DFT results

Compound & Symmetry & System & Method & Remark & Result \\
\hline
gaseous SbBr & - & name: antimony monobromide & ωB97M-V//ωB97X-D3(BJ) & - & Sb 5p character of the excess-electron orbital in the relaxed anion 94 %; Br 4p character of the excess-electron orbital in the relaxed anion 5 %; √⟨r²⟩ of the excess-electron orbital at the anion's equilibrium structure 2.0 Å \\
Ga2O3 in the amorphous state & - & O atom (neighbours Ga at 1.87 Å (which has 4 O), Ga at 1.90 Å (4 O), Ga at 2.13 Å (4 O); 2.45 Å from the defect) at an O vacancy (charge +1; the missing O was bonded to 3 Ga; nearest metals Ga at 1.8 Å, Ga at 1.9 Å, Ga at 2.6 Å, Ga at 3.1 Å and Ga at 3.5 Å) & LAK on r2SCAN geometries & not checked against measurements; a learned potential made the glass; this form is never the stable one in HSE06 & ¹⁷O Fermi contact term -112 MHz; ¹⁷O HFC tensor principal value of least magnitude -103 MHz; intermediate-magnitude principal component of the oxygen-17 hyperfine interaction -103 MHz; ¹⁷O hyperfine principal value (largest in magnitude) -131 MHz \\
gas-phase DEA channel SiH2(NH2)2 + e⁻ → SiH2(NH2) + NH2⁻ & - & - & ωB97M-V//ωB97X-D3(BJ) & not checked against measurements & thermochemical onset at 0 K 3.93 eV \\
diamond-cubic Ge & Fd-3m & vacancy of Ge, at the measured lattice, charge -1, spin 1/2, about Cs symmetry, nucleus: Ge with 4 Ge at 2.45 to 2.49 Å, 2.49 Å from the atom with the most spin & HSE06 & probably depends on the cell's size; sensitive to the k-mesh & local spin population from Voronoi analysis 0.034 electrons; atomic s spin population ρ_s (PAW sphere) 0.003 electrons; spin-up minus spin-down p occupation in the atom's PAW sphere 0.011 electrons; N_d↑ − N_d↓ in the atom's PAW sphere 0.003 electrons \\
gas-phase reaction SnCl3(NHEt) → SnCl3 + NHEt & - & - & a collision-limit estimate on r2SCAN-D4//PBE0-D3(BJ) & not checked against measurements & log₁₀ of the upper-bound high-pressure-limit rate coefficient in s⁻¹ at 200 °C -7.6; log₁₀ of the upper-bound high-pressure-limit rate coefficient in s⁻¹ at 300 °C -2.8; log₁₀ of the upper-bound high-pressure-limit rate coefficient in s⁻¹ at 400 °C 0.5 \\
a-SiO2 with a surface OH coverage of 4.1 per nm² & - & reaction [C4H10O3P]* + Ru(dmbd)(CO)3 → [C4H10O3P]Ru(dmbd)(CO)2* + CO (Ru(dmbd)(CO)3 = tricarbonyl(2,3-dimethylbutadiene)ruthenium) at a full inhibitor layer of butylphosphonic acid (bound by BuPO3H2 + OH* → PC4H10O3* + H2O; 3.4 per nm²), 1.45 nm² supercell, gas pressure 10 Pa & transition-state theory on rev-vdW-DF2//r2SCAN+rVV10 & not checked against measurements; an unconfirmed saddle; one patch of a glass that a learned potential made; the slab has a lower form; with estimated vibrations & Arrhenius E_a of the reaction from the adsorbed state at 250 °C 1.51 eV; log10 of the rate constant from the adsorbed state in s⁻¹ at 250 °C -0.9; log10 k_r (reverse reaction, k_r in s⁻¹) at 250 °C 11.0; log10 of the reaction probability per surface collision at 250 °C -15.2 \\
a-InGaZnO4 obtained at a quenching rate of 3 K ps⁻¹ & - & In atom (bonded to 6 O; 3.57 Å from the defect) at interstitial H (charge -1; as H on metal; nearest metals Zn at 1.6 Å, Ga at 2.0 Å, Zn at 2.2 Å, Zn at 2.8 Å and Ga at 2.9 Å) & r2SCAN & not checked against measurements; a learned potential made the glass; usually not the lowest form at this charge; without the cell's charged background, about 0.2 eV higher per unit of positive charge; with the core hole its sign may differ & ΔE_B(In 1s, initial state) with respect to the pristine-film In average -0.10 eV; initial-state indium 1s core-electron binding energy minus that of the same atom without the defect 0.19 eV \\
gas-phase dissociative ionization e⁻ + MoCpF2 → MoF2⁺ + Cp + 2 e⁻ & - & - & B2GP-PLYP-D3(BJ)//ωB97X-D3(BJ) & not checked against measurements; a ground state's spin is unsure & thermochemical onset at 0 K 12.45 eV \\
clean Cu(111) & - & C atom (bonded to 2 H, O and C) of intact adsorbed BuOH, at a coverage of 1.14/nm² & r2SCAN+rVV10 & - & C–H bond length 1.10 Å; C–O bond length 1.45 Å; bonded C–C distance 1.51 Å; z coordinate relative to the highest non-hydrogen atom of the slab without adsorbate 3.2 Å \\
cubic Rh & Fm-3m & [100] compression with full transverse and shear relaxation & r2SCAN & past the first instability in r2SCAN & shortest interatomic distance d(Rh–Rh) at the highest stress for pairs that were neighbours before straining 2.61 Å; length of the longest original Rh–Rh bond at the stress maximum 2.83 Å \\
dissociation of adsorbed Mo(NH2)(OH) into adsorbed MoO(NH2) and H on Mo/N-terminated β-Mo2N(001) & - & - & RPBE//rev-vdW-DF2 & the program warned about an electronic state & activation barrier relative to the adsorbed reactant 0.88 eV \\
bare α-Al2O3(0001) & - & ordered monolayer of the sulfonic acid C4H10O3S (R-SO3H → RSO3* + H*, R = butyl, H* on a surface anion), 2.56 molecules per nm², 1 per cell & rev-vdW-DF2 & this kind of calculation missed its lab check & ML thickness (top atom of uncoated substrate to top atom of film, leaving out H) 4.3 Å \\
clean Mo(110) & - & surface Mo atom (bonded to H and 10 Mo; level with the adsorbate-free surface's top heavy atom; one of 6 alike) beside reacted AsH3 (split into As (on Mo) and 3 × H (on Mo)), at a coverage of 0.89/nm² & r2SCAN on r2SCAN+rVV10 geometries & other products may be lower & ground-state q_Bader(Mo) 0.12 e; QTAIM charge of Mo in the presence of the core hole, including the hole's charge -0.32 e; spread of initial-state Mo 3d5/2 binding-energy shifts over like sites (maximum minus minimum) 0.09 eV \\
bare monoclinic ZrO2(-111) & - & ordered monolayer of the phosphonic acid C10H6F17O3P (R-PO(OH)2 → RPO3H* + H*, R = 1H,1H,2H,2H-perfluorodecyl, H* on a surface anion), 3.38 molecules per nm², 3 per cell & BEEF-vdW on rev-vdW-DF2 geometries & this kind of calculation missed its lab check; such changes were mostly too negative; protons moved, so the layer isn't quite the equation's product & vacuum level shift ΔE_vac on coating, excluding band bending 0.60 eV \\
Mg_2 on graphene & - & lowest total energy among the structures sampled, no cluster-surface reaction & rev-vdW-DF2 & the same calculation in r2SCAN+rVV10 missed its lab check; a cluster changed between flat and heaped in this method & binding energy per atom relative to isolated adatoms (positive = bound) 0.03 eV; E_detach (one atom to an isolated adatom) 0.06 eV; energy per atom above the bulk-metal reference 1.19 eV; per-atom atomization energy of the supported cluster, to free atoms and the bare surface 0.18 eV \\
Si(111)-H surface (one H on each top Si atom) at an adsorbed HF coverage of 2.6 per nm² & - & 1.15 nm² surface cell & r2SCAN+rVV10 & a rebuilt layer, which a real surface needn't reach & number of broken back bonds per cell 3 \\
pair of neutral F and Sc atoms in vacuum & - & zero of energy at infinitely separated atoms, lowest electronic state obtained & scalar-relativistic LDA & not checked against measurements & interaction potential at an internuclear distance of 0.125 Å 9510.3 eV; interaction potential at an internuclear distance of 0.15 Å 6962.8 eV; interaction potential at an internuclear distance of 0.2 Å 4033.2 eV; interaction potential at an internuclear distance of 0.25 Å 2513.0 eV; interaction potential at an internuclear distance of 0.3 Å 1668.5 eV; interaction potential at an internuclear distance of 0.35 Å 1171.3 eV \\
gas-phase dissociative electron attachment e⁻ + CuCp → Cu⁻ + Cp & - & - & r2SCAN-D4//ωB97X-D3(BJ) & not checked against measurements & thermochemical onset at 0 K 0.97 eV \\
a-HfO2 with a surface OH coverage of 6.7 per nm² & - & reaction O-H* + Hf(NEtMe)4 → O-Hf(NEtMe)3* + HNEtMe (Hf(NEtMe)4 = tetrakis(ethylmethylamido)hafnium) at a full inhibitor layer of (dimethylamino)trimethylsilane (bound by SiMe3(NMe2) + H* → SiC3H9* + C2H7N; 2.5 per nm²), less one molecule per cell,, 1.19 nm² supercell, gas pressure 10 Pa & transition-state theory on r2SCAN+rVV10 & not checked against measurements; crowded by its periodic images; one patch of a glass that a learned potential made; the top may be a constrained point on the way into the layer; with estimated vibrations & common logarithm of the net per-site reaction rate in s⁻¹ at 150 °C, competition from other reactions ignored -1.0; common logarithm of the net per-site reaction rate in s⁻¹ at 250 °C, competition from other reactions ignored -2.5; common logarithm of the net per-site reaction rate in s⁻¹ at 350 °C, competition from other reactions ignored -3.5 \\
the gas-phase reaction La(OiPr)3 + NH3 → La(NH2)(OiPr)2 + iPrOH & - & - & ωB97M-V//PBE0-D3(BJ) & not checked against measurements; the saddle lies below the separated products; the reactants first form a complex; the barrier from the reactants' complex may be much higher & one-step activation enthalpy at 298 K relative to the separated reactants -7.0 kJ mol⁻¹; one-step Gibbs activation energy at 298 K and 1 bar with respect to the free reactants 40 kJ mol⁻¹; one-step Gibbs activation energy at 500 K and 1 bar with respect to the free reactants 72 kJ mol⁻¹; one-step Gibbs activation energy at 700 K and 1 bar with respect to the free reactants 104 kJ mol⁻¹ \\
3R-stacked bilayer MoS2 (AbA BcB) & - & P_⊥ = 0.5 GPa, sites bottom → top, anions uppercase & rev-vdW-DF2 with spin-orbit coupling & not checked against measurements & VB splitting at K (top two bands) 77 meV; electrostatic potential offset Δφ of the upper layer relative to the lower (averaged over atomic positions) -68.7 mV \\
monoclinic (P21/c) Hf0.5Zr0.5O2 with La on 6.25% of the cation sites and Ta on 6.25% of the cation sites & - & clamped to the polar phase's (001) plane at -2% biaxial strain, in its own lowest orientation, one quasi-random Hf14Zr14La2Ta2O64 cell & PBEsol & not checked against measurements & shortest cell edge in the pseudocubic setting 4.970 Å; median of the three pseudocubic lattice parameters 5.158 Å; largest pseudocubic lattice parameter 5.415 Å \\
gas-phase dissociative ionization e⁻ + MgH(NHMe) → Mg(NHMe)⁺ + H + 2 e⁻ & - & - & ωB97M-V//ωB97X-D3(BJ) & not checked against measurements & thermochemical onset at 0 K 10.00 eV \\
amorphous oxide of In and Zn in the atomic ratio 1:3 & - & O atom (bonded to 4 Zn at 1.94 to 2.22 Å), quenched sample no. 2, free of defects & LAK on r2SCAN geometries & such values missed their lab check; a learned potential made the glass & electric quadrupole coupling constant C_Q of the O-17 nucleus 2.85 MHz \\